With transition-state theory on rev-vdW-DF2//r²SCAN+rVV10, we obtain for (cyclopentadienyl)tris(dimethylamido)hafnium adsorbed on a full inhibitor layer of (dimethylamino)dimethyl(octyl)silane (bound by SiMe2(nOct)(NMe2) → SiC12H28N* + ½ H2; 1.3 per nm²), less one molecule per cell, on clean (111) facet of Cu (lateral cell area 1.48 nm², under 10 Pa of gas) (remark: not checked against measurements; with estimated vibrations) a log10 of the equilibrium fractional coverage by the intact molecule at 250 °C, ignoring reactions of -4.8.
Calculations on (ethylcyclopentadienyl)(pyrrolyl)ruthenium adsorbed on a full inhibitor layer of bis(dimethylamino)dimethylsilane (bound by SiMe2(NMe2)2 → SiC4H12N* + C2H6N*; 1.1 per nm²), less one molecule per cell, on clean TiN(100) (slab cell with a surface area of 1.78 nm²) with transition-state theory on optB88-vdW//r²SCAN+rVV10 (remark: not checked against measurements; with estimated vibrations) yield an Arrhenius parameter E$_a$ of molecular desorption at 250 °C of 2.74 eV, a lg(k$_{des}$/s⁻¹), molecular desorption, T = 150 °C of -14.7, a lg(k$_{des}$/s⁻¹), molecular desorption, T = 250 °C of -8.4 and a lg(k$_{des}$/s⁻¹), molecular desorption, T = 350 °C of -4.2.
Calculations on the reaction Ru(EtCp)* + H2 → RuH* + EtCpH on methylated amorphous SiO2 (a model of SiOCH), with 2.8 Si-CH3 and 1.4 OH per nm², carrying the product of O-H* + Ru(EtCp)(NC4H4) → O-Ru(EtCp)* + pyrrole (lateral cell area 1.45 nm², under 10 Pa of gas) with transition-state theory on rev-vdW-DF2//r²SCAN+rVV10 (remark: not checked against measurements; from a constrained structure, not a true saddle; one patch of a glass that a learned potential made; the adsorbed and transition states count from slightly different forms of the surface; the reference surface relaxed to a lower form; the slab may have a lower form; with estimated vibrations) yield an Arrhenius activation energy of the reaction from the adsorbed state at 250 °C of 0.98 eV and a log10[k(250 °C)/s⁻¹] for the adsorbed precursor state reacting of 3.6.
With transition-state theory on HSE06-D3(BJ)//r²SCAN+rVV10, we obtain for the reaction O-[C4H12NSi]* + Hf(NEtMe)4 → O-Hf(NEtMe)3* + [C4H12NSi]NEtMe (Hf(NEtMe)4 = tetrakis(ethylmethylamido)hafnium) at a full inhibitor layer of bis(dimethylamino)dimethylsilane (bound by SiMe2(NMe2)2 + H* → SiC4H12N* + C2H7N; 1.7 per nm²) on a-HfO$_2$ (6.7 OH/nm²) (lateral cell area 1.19 nm², under 10 Pa of gas) (remark: not checked against measurements; a higher saddle may lie on the way; from a constrained structure, not a true saddle; one patch of a glass that a learned potential made; other bonds change too; the true top may be higher; with estimated vibrations) a log10[k(250 °C)/s⁻¹] for the adsorbed precursor state reacting of -8.8.